First-principles data

In7As3Sb4 in C2/m, Sn substituting for In (next to 1 As and 5 Sb), 1 in 21 / HSE / substitutional energy 0.07 eV
Al₅Sc₄Ba in P4/mmm, substitutional tin on the aluminum site (SnAl) (site 3 of 3), 1 out of 20 / BEEF-vdW (remark: doubtful: it includes the strain energy of another functional's geometry) / substitutional energy 0.13 eV
3R-AlCuO₂, substitutional indium on the copper site (InCu), 1 out of 7 / AM05 (remark: doubtful: it includes the strain energy of another functional's geometry) / substitutional energy 0.70 eV
AgBaSbSe₃ in P2₁/m, substitutional bismuth on the antimony site (BiSb), 1 out of 4 / PBEsol+D3(BJ) (remark: doubtful: it includes the strain energy of another functional's geometry) / substitutional energy -0.38 eV
AlCoMn₂ in F4̄3m, substitutional ruthenium on the cobalt site (RuCo), 1 out of 8 / MACE-MPA-0 (machine-learned potential) / substitutional energy 0.19 eV
AlIn₃Sc₂N₆ in P2/m, substitutional lead on the indium site (PbIn) (site 1 of 2), 1 out of 6 / BEEF-vdW / substitutional energy 1.97 eV
Ir₃Cr in Pm3̄m, substitutional tantalum on the iridium site (TaIr), 1 out of 24 / r²SCAN / substitutional energy -0.45 eV
UAsSb in P4/nmm, substitutional tin on the arsenic site (SnAs), 1 out of 8 / GGA-PBEsol / substitutional energy 1.99 eV
AgH3NBr in P21/m, Hg substituting for Ag, 1 in 8 / DFT-LDA (remark: doubtful: it includes the strain energy of another functional's geometry) / substitutional energy 0.74 eV
SnVHf₁₀Sb₄ in C2, substitutional tantalum on the hafnium site (Ta_Hf) (6-fold site), 1 out of 20 / HSE / substitutional energy 0.36 eV
ordered Cd₀.₂₅Zn₀.₇₅S₀.₂₅Te₀.₇₅ in Pm, substitutional bromine on the tellurium site (BrTe) (site 3 of 6), 1 out of 12 / HSE (remark: doubtful: it includes the strain energy of another functional's geometry) / substitutional energy 0.92 eV
Pd₃RhAs₈ in R3̄, substitutional indium on the palladium site (InPd), 1 out of 6 / SevenNet-0 (machine-learned potential) / substitutional energy 0.97 eV
Mg3Pd4In2 in P-3m1, Ga substituting for In, 1 in 8 / HSE / substitutional energy -0.06 eV
PH₄I in P4/nmm, substitutional antimony on the phosphorus site (SbP), 1 out of 8 / SevenNet-0+D3(BJ) (machine-learned potential) / substitutional energy 2.66 eV
In₆NP₅ in P3m1, substitutional arsenic on the nitrogen site (AsN), 1 out of 4 / DFT-LDA (remark: doubtful: it includes the strain energy of another functional's geometry) / substitutional energy -1.41 eV
Y4GaTeSe2 in P2/m, Al substituting for Ga, 1 in 4 / r²SCAN / substitutional energy 1.01 eV
Zr4N3 in P-1, Mo substituting for Zr (5-fold site), 1 in 16 / PET-OMAD-S (machine-learned potential) / substitutional energy 3.06 eV
spinel Ni₂GeO₄, substitutional tantalum on the germanium site (TaGe), 1 out of 4 / rMS-RPBEl (remark: doubtful: it includes the strain energy of another functional's geometry) / substitutional energy -2.02 eV
Pt₂Ta₂HfS₁₀ in P1̄, substitutional arsenic on the sulfur site (AsS) (next to 1 Hf and 2 Ta), 1 out of 20 / HSE06+D3(BJ) / substitutional energy 1.86 eV
Ca2Au3Bi in P6/mmm, Na substituting for Ca (next to 12 Au and 2 Ca), 1 in 12 / r2SCAN+D3(BJ) (remark: doubtful: it includes the strain energy of another functional's geometry) / substitutional energy 1.91 eV
Al₃InSc₂N₆ in Pmm2, substitutional phosphorus on the nitrogen site (PN) (next to 4 Al and 2 In), 1 out of 24 / MACE-MPA-0 (machine-learned potential) / substitutional energy 2.51 eV
Sn₂InAg₅Au₄ in P3m1, substitutional gallium on the tin site (GaSn) (site 1 of 2), 1 out of 8 / HSE / substitutional energy -0.50 eV
MoTa₇ in P2/m, substitutional titanium on the tantalum site (TiTa) (site 2 of 4), 1 out of 28 / r2SCAN+SOC / substitutional energy 0.11 eV
BiPd₃ in Pmma, substitutional phosphorus on the bismuth site (PBi) (site 2 of 2), 1 out of 8 / GGA-PBEsol / substitutional energy 0.37 eV
ordered Hf₀.₅Zr₀.₅Al₂ in F4̄3m, substitutional scandium on the zirconium site (ScZr), 1 out of 4 / HSE / substitutional energy 0.30 eV
WYN₃ in Pm, substitutional oxygen on the nitrogen site (ON) (site 2 of 3), 1 out of 21 / HSE (remark: doubtful: it includes the strain energy of another functional's geometry) / substitutional energy -2.48 eV
Mn₃LiS₄F₂ in P3̄m1, substitutional tin on the manganese site (SnMn) (next to 3 F and 3 S), 1 out of 9 / r2SCAN+rVV10 / substitutional energy 1.46 eV
ordered Cd₀.₆Hg₀.₄Se in Cm, substitutional magnesium on the cadmium site (MgCd) (site 2 of 2), 1 out of 9 / AM05 (remark: doubtful: it includes the strain energy of another functional's geometry) / substitutional energy -1.15 eV
VCo3 in Pm-3m, Fe substituting for Co, 1 in 24 / PET-OMat-S (machine-learned potential) / substitutional energy 0.12 eV
ordered Ga₀.₂₅Al₀.₇₅N in Cc, substitutional oxygen on the nitrogen site (ON) (site 4 of 4), 1 out of 16 / MS-PBEl (remark: doubtful: it includes the strain energy of another functional's geometry) / substitutional energy -0.55 eV
TaW6Al in P4/mmm, Zn substituting for Al, 1 in 4 / HSE (remark: doubtful: it includes the strain energy of another functional's geometry) / substitutional energy 1.11 eV
Sb₂AsS₂ in C2/m, substitutional sodium on the antimony site (NaSb) (5-fold site), 1 out of 12 / rVV10 / substitutional energy -0.59 eV